NbPI (space group No. 187), P = 2 GPa / LDA / mean atomic volume: 21 Å³ per atom